With r²SCAN, we obtain for the W-Ru-Ir compound WRu2Ir (Amm2, no. 38) a reflectance (450 nm) of 62 %, a reflectance (550 nm) of 61 %, a reflectance (633 nm) of 60 % and a reflectance (650 nm) of 60 %.

Calculations on the La-Mg compound La5Mg (P-62m, no. 189) with r²SCAN yield a reflectance (450 nm) of 69 %, a reflectance (550 nm) of 74 %, a reflectance (633 nm) of 73 % and a reflectance (650 nm) of 72 %.

With r²SCAN, we obtain for ZrNiAl-type YPdAl a reflectance (450 nm) of 45 %, a reflectance (550 nm) of 48 %, a reflectance (633 nm) of 51 % and a reflectance (650 nm) of 52 %.

Calculations on the Lu-Ir compound Lu5Ir2 (C2/c, no. 15) with r²SCAN yield a reflectance (450 nm) of 44 %, a reflectance (550 nm) of 45 %, a reflectance (633 nm) of 48 % and a reflectance (650 nm) of 49 %.

Calculations on the Zr-Au-Al compound Zr2AuAl (Pmmm, no. 47) with r²SCAN yield a reflectance (450 nm) of 49 %, a reflectance (550 nm) of 52 %, a reflectance (633 nm) of 54 % and a reflectance (650 nm) of 54 %.

Calculations on the Ta-Ni-Ir compound Ta2NiIr (P4/mmm, no. 123) with r²SCAN yield a reflectance (450 nm) of 57 %, a reflectance (550 nm) of 62 %, a reflectance (633 nm) of 60 % and a reflectance (650 nm) of 59 %.

With r²SCAN, we obtain for cerium tantalum molybdenum nitride (Ce2TaMoN6) (P2_1/c, no. 14) a reflectance (450 nm) of 41 %, a reflectance (550 nm) of 45 %, a reflectance (633 nm) of 45 % and a reflectance (650 nm) of 46 %.

With r²SCAN, we obtain for the V-Ni-Rh compound V2NiRh3 (Cmmm, no. 65) a reflectance (450 nm) of 69 %, a reflectance (550 nm) of 70 %, a reflectance (633 nm) of 70 % and a reflectance (650 nm) of 69 %.

Calculations on the Y-Pt-Ag-In compound Y3PtAg2In3 (P-62m, no. 189) with r²SCAN yield a reflectance (450 nm) of 47 %, a reflectance (550 nm) of 48 %, a reflectance (633 nm) of 54 % and a reflectance (650 nm) of 55 %.

With r²SCAN, we obtain for the Fe-Co compound Fe8Co (I4/mmm, no. 139) a reflectance (450 nm) of 51 %, a reflectance (550 nm) of 53 %, a reflectance (633 nm) of 54 % and a reflectance (650 nm) of 54 %.

Calculations on the W-Mo compound W3Mo (Cmcm, no. 63) with r²SCAN yield a reflectance (450 nm) of 53 %, a reflectance (550 nm) of 56 %, a reflectance (633 nm) of 55 % and a reflectance (650 nm) of 56 %.

Calculations on the V-W-Mo compound V4WMo5 (P4/mmm, no. 123) with r²SCAN yield a reflectance (450 nm) of 56 %, a reflectance (550 nm) of 59 %, a reflectance (633 nm) of 60 % and a reflectance (650 nm) of 60 %.

With r²SCAN, we obtain for Pd4Cu5Ge (P-1) a reflectance (450 nm) of 55 %, a reflectance (550 nm) of 62 %, a reflectance (633 nm) of 65 % and a reflectance (650 nm) of 65 %.

Calculations on BaAu4In2 (I4/mmm) with r²SCAN yield a reflectance (450 nm) of 63 %, a reflectance (550 nm) of 68 %, a reflectance (633 nm) of 69 % and a reflectance (650 nm) of 69 %.

With r²SCAN, we obtain for the Pd-Ni-Al compound Pd2NiAl (I4/mmm, no. 139) a reflectance (450 nm) of 56 %, a reflectance (550 nm) of 57 %, a reflectance (633 nm) of 60 % and a reflectance (650 nm) of 60 %.

With r²SCAN, we obtain for Ca2Ni6BP (R-3m, no. 166) a reflectance (450 nm) of 48 %, a reflectance (550 nm) of 54 %, a reflectance (633 nm) of 56 % and a reflectance (650 nm) of 57 %.

With r²SCAN, we obtain for Y3As2S (Immm) a reflectance (450 nm) of 30 %, a reflectance (550 nm) of 26 %, a reflectance (633 nm) of 23 % and a reflectance (650 nm) of 22 %.

With r²SCAN, we obtain for SrPt3P (P4mm) a reflectance (450 nm) of 53 %, a reflectance (550 nm) of 56 %, a reflectance (633 nm) of 56 % and a reflectance (650 nm) of 57 %.

With r²SCAN, we obtain for NbMn4Ga (F-43m) a reflectance (450 nm) of 57 %, a reflectance (550 nm) of 61 %, a reflectance (633 nm) of 64 % and a reflectance (650 nm) of 65 %.

With r²SCAN, we obtain for the Zr-Ti-Nb compound ZrTiNb4 (P2/m, no. 10) a reflectance (450 nm) of 55 %, a reflectance (550 nm) of 58 %, a reflectance (633 nm) of 65 % and a reflectance (650 nm) of 66 %.

Calculations on strontium molybdenum telluride (SrMo6Te6) (P-6, no. 174) with r2SCAN+rVV10 yield a reflectance (450 nm) of 47 %, a reflectance (550 nm) of 42 %, a reflectance (633 nm) of 42 % and a reflectance (650 nm) of 42 %.

Calculations on the Co-Ni-Pd-Pt compound CoNiPdPt (I-4m2, no. 119) with r²SCAN yield a reflectance (450 nm) of 68 %, a reflectance (550 nm) of 70 %, a reflectance (633 nm) of 68 % and a reflectance (650 nm) of 68 %.

With r²SCAN, we obtain for the La-Nb-Ga compound LaNbGa (P4/nmm, no. 129) a reflectance (450 nm) of 55 %, a reflectance (550 nm) of 52 %, a reflectance (633 nm) of 50 % and a reflectance (650 nm) of 50 %.

Calculations on lanthanum palladium zinc silicide (LaPdZnSi2) (I-4m2, no. 119) with r²SCAN yield a reflectance (450 nm) of 50 %, a reflectance (550 nm) of 46 %, a reflectance (633 nm) of 48 % and a reflectance (650 nm) of 49 %.

With r2SCAN+rVV10, we obtain for Tl3(SeH)4 (P-1) a reflectance (450 nm) of 23 %, a reflectance (550 nm) of 28 %, a reflectance (633 nm) of 33 % and a reflectance (650 nm) of 33 %.

With r²SCAN, we obtain for Ta2Cr3Si (R-3m) a reflectance (450 nm) of 57 %, a reflectance (550 nm) of 59 %, a reflectance (633 nm) of 60 % and a reflectance (650 nm) of 60 %.

With r²SCAN, we obtain for CrCoAs (P-62m) a reflectance (450 nm) of 51 %, a reflectance (550 nm) of 49 %, a reflectance (633 nm) of 49 % and a reflectance (650 nm) of 48 %.

Calculations on the Ba-Pt-Cu compound Ba3Pt7Cu2 (R-3m, no. 166) with r²SCAN yield a reflectance (450 nm) of 52 %, a reflectance (550 nm) of 56 %, a reflectance (633 nm) of 60 % and a reflectance (650 nm) of 60 %.

With r²SCAN, we obtain for the Pd-Cu-Au compound PdCu9Au2 (P4/mmm, no. 123) a reflectance (450 nm) of 56 %, a reflectance (550 nm) of 65 %, a reflectance (633 nm) of 71 % and a reflectance (650 nm) of 72 %.

Calculations on the Ca-Mg-Al compound Ca3MgAl8 (R3m, no. 160) with r²SCAN yield a reflectance (450 nm) of 64 %, a reflectance (550 nm) of 60 %, a reflectance (633 nm) of 62 % and a reflectance (650 nm) of 63 %.

With r²SCAN, we obtain for magnesium hafnium tin carbide (MgHf4SnC2) (P-6m2, no. 187) a reflectance (450 nm) of 42 %, a reflectance (550 nm) of 47 %, a reflectance (633 nm) of 58 % and a reflectance (650 nm) of 59 %.

With r²SCAN, we obtain for the Sr-Ag-In-Sn compound Sr2Ag4In3Sn (P-4m2, no. 115) a reflectance (450 nm) of 53 %, a reflectance (550 nm) of 70 %, a reflectance (633 nm) of 73 % and a reflectance (650 nm) of 73 %.